Simulation summary

ZrWN [Cm] by SCAN -> density of states within about 0.2 eV of the Fermi level 0.325 states/eV per atom
Hf2Ti3N5 [I4/mmm], +2.25% uniaxial strain along [100], other dimensions held by r2SCAN -> density of states within about 0.2 eV of the Fermi level 0.374 states/eV per atom
Sr2TiMnO6 [P4/mmm] by TPSS (remark: not the ground state; doubtful) -> density of states within about 0.2 eV of the Fermi level 0.050 states/eV per atom, spin polarisation near the Fermi level 15.97 %
ε-Ag3Sn, +1.6% uniaxial strain along [001], other dimensions held by PBE -> density of states within about 0.2 eV of the Fermi level 0.300 states/eV per atom, energy relative to the unstrained cell 1.535 meV/atom, uniaxial stress, positive in tension 1.369 GPa
CaZn2NSb [Pmmm] by PBEsol -> density of states within about 0.2 eV of the Fermi level 0.281 states/eV per atom
HfZr2TiN4 [C2/m] by r2SCAN -> density of states within about 0.2 eV of the Fermi level 0.365 states/eV per atom
PtPd2NiGe4 [Pm], -1% uniaxial strain along [100] by PBE -> density of states within about 0.2 eV of the Fermi level 0.330 states/eV per atom, energy relative to the unstrained cell 0.561 meV/atom, uniaxial stress, positive in tension -1.202 GPa
TiPdNi2Si4 [Pm] by PBE -> density of states within about 0.2 eV of the Fermi level 0.572 states/eV per atom
Fe2Co2Pt [I4mm] by rSCAN -> density of states within about 0.2 eV of the Fermi level 0.475 states/eV per atom, spin polarisation near the Fermi level -45.63 %, largest spin moment on one atom 3.035 μB
MnFeGe4 [I422] by r2SCAN -> density of states within about 0.2 eV of the Fermi level 0.386 states/eV per atom, spin polarisation near the Fermi level -16.49 %, largest spin moment on one atom 2.293 μB
MnCoB2 [I-4m2] by LDA -> density of states within about 0.2 eV of the Fermi level 0.658 states/eV per atom, spin polarisation near the Fermi level 41.71 %, largest spin moment on one atom 1.292 μB
Fe3Ni2 [C2/m], -2.25% uniaxial strain along [001] by WC -> density of states within about 0.2 eV of the Fermi level 1.157 states/eV per atom, spin polarisation near the Fermi level -33.00 %, largest spin moment on one atom 2.447 μB; vs experiment: unstrained Fe0.6Ni0.4 (alloy, Fm-3m): ordered moment 2.44 μB (polycrystal, for Fe, 298 K, disordered, neutron scattering)